First-principles data

- a-SiO₂ surface at a coverage of 4.1 OH/nm², band of the O-H stretch of hydrogen-bonded OH bonded to Si (the highest in wavenumber of 3 such; one mode per cell) at the reacting site after the step O-H* + SiMe3(NEt2) → O-SiMe2(NEt2)* + CH4, cell covering 1.5 square nanometres: r²SCAN+rVV10 (remark: one small patch, and a learned potential made the glass; the product may have lower forms) d_avg of the bonds involved in the stretching mode 0.979 Å, Cartesian spring constant between the bonded atoms along the internuclear axis 41.1 eV/Å², length of the H···O hydrogen bond 1.82 Å